Calculated properties

Crystal & System & Theory & Remark & d$_{min}$(F_ads···H_surf), nonbonded [Å] \\
\hline
hexafluorobutadiene adsorbed on amorphous Si3N4 with 4.3 NH2 and 4.3 NH per nm² & undissociated, 0.86 molecules/nm² & r2SCAN+rVV10 & one small patch, and a learned potential made the glass; the surface is metastable, as it has a lower form; at best metastable, as a reacted form is lower in r2SCAN+rVV10 & 2.30 \\